* Ag$_{2}$CdSnSe$_{3}$S (Cm): HSE06 calculated minimum vertical gap between the valence and conduction bands 0.82 eV
* CuHgInTe$_{3}$ (C222$_{1}$): HSE06 calculated minimum vertical gap between the valence and conduction bands 0.65 eV, calculated band gap in the presence of spin-orbit coupling 0.39 eV
* Sr$_{3}$WO$_{6}$ (R$\bar{3}$): HSE06 calculated minimum vertical gap between the valence and conduction bands 4.81 eV, calculated band gap in the presence of spin-orbit coupling 4.76 eV, density 5.65 g/cm^3, energy relative to competing phases -26 meV per atom
* MgAlBO4 (Pnma): HSE06 calculated minimum vertical gap between the valence and conduction bands 8.41 eV, density 3.47 g/cm^3, energy relative to competing phases -14 meV per atom; vs measured: density = 3.48 g/cm³ (sinhalite, specific gravity)
* Li3Ba2NbN4 (C2/c): HSE06 calculated minimum vertical gap between the valence and conduction bands 3.59 eV, calculated band gap in the presence of spin-orbit coupling 3.45 eV
* chalcopyrite CuBSe$_{2}$: HSE06 calculated minimum vertical gap between the valence and conduction bands 2.38 eV, calculated band gap in the presence of spin-orbit coupling 2.34 eV, density 5.68 g/cm^3, energy relative to competing phases -8 meV per atom
* SrGa$_{4}$O$_{7}$ (C2/c): r2SCAN calculated minimum vertical gap between the valence and conduction bands 3.17 eV
* Pr$_{3}$TaO$_{4}$Cl$_{6}$ (P6$_{3}$/m): HSE06 (remark: 4f levels left out) calculated minimum vertical gap between the valence and conduction bands 5.17 eV
* CoZrF$_{6}$ (R$\bar{3}$): HSE06 calculated minimum vertical gap between the valence and conduction bands 5.16 eV, calculated band gap in the presence of spin-orbit coupling 5.11 eV
* Rb3ReN3 (P21/c): HSE06 calculated minimum vertical gap between the valence and conduction bands 2.45 eV
* Sn$_{6}$SiO$_{8}$ (P2$_{1}$): HSE06 calculated minimum vertical gap between the valence and conduction bands 2.71 eV, calculated band gap in the presence of spin-orbit coupling 2.62 eV
* NaCuIn$_{2}$S$_{4}$ (I$\bar{4}$): HSE06 calculated minimum vertical gap between the valence and conduction bands 1.84 eV, calculated band gap in the presence of spin-orbit coupling 1.84 eV, density 3.85 g/cm^3, energy relative to competing phases 29 meV per atom
* Ba3RuO6 (P21/c): HSE06 calculated minimum vertical gap between the valence and conduction bands 1.36 eV, calculated band gap in the presence of spin-orbit coupling 1.35 eV
* MgAs2O6 (P-31m): HSE06 calculated minimum vertical gap between the valence and conduction bands 5.61 eV, density 5.02 g/cm^3, energy relative to competing phases -38 meV per atom
* Hg$_{3}$BeSe$_{4}$ (I$\bar{4}$2m): HSE06 calculated minimum vertical gap between the valence and conduction bands 0.76 eV, calculated band gap in the presence of spin-orbit coupling 0.64 eV, density 7.49 g/cm^3, energy relative to competing phases 29 meV per atom
* K$_{3}$InP$_{2}$ (Ibam): HSE06 calculated minimum vertical gap between the valence and conduction bands 1.53 eV, calculated band gap in the presence of spin-orbit coupling 1.51 eV, density 2.57 g/cm^3, energy relative to competing phases -28 meV per atom; vs measured: density = 2.58 g/cm³ (orthorhombic, X-ray density)